DFT results

crystal, symmetry, case, method, remark, result
HfNi2Si2, "I4/mmm, No. 139", "Ge dopant on a Si site (Ge_{Si}), substituted fraction x = 1/18", BEEF-vdW, -, substitution energy E_sub 0.8 eV
La3CuAl3Si2, "P31m, No. 157", -, MS0, -, N(E) within ~0.4 eV of EF 0.432 states/eV per atom
Rh3CuGa4, I4/mmm, "(100) surface, 10.1 Å film", HSE06, -, N(E) within ~0.2 eV of EF 0.371 states/eV per atom
Fe7Ir, "I4/mmm, No. 139", "(100) facet, 10.1 Å thick layer", PBEsol, -, N(E) within ~0.2 eV of EF 1.032 states/eV per atom; spin polarisation in the vicinity of the Fermi level 7.38 %; max. atomic spin moment ms 2.715 Bohr magnetons
Mg3HfIn4, "C2/m, No. 12", -, N12, -, N(E) within ~0.4 eV of EF 0.470 states/eV per atom
Hf3VS4Se4, "Pm, No. 6", "nanosheet, 2-layer slab", BEEF-vdW, -, work function Φ 6.0 eV
Ir4Rh, "I4/m, No. 87", "(110) facet, 8.5 Å thick layer", r2SCAN+SOC, -, work function Φ 5.1 eV
Zr2TiMnS6, "R3, No. 146", "neutral Mn-on-Zr antisite defect (Mn_{Zr}) (site 1 of 2), supercell of 30 atoms", r2SCAN, doubtful, N(E) within ~0.4 eV of EF 0.313 states/eV per atom; spin polarisation in the vicinity of the Fermi level -42.14 %; cell spin magnetic moment 15.99 Bohr magnetons; max. atomic spin moment ms 4.195 Bohr magnetons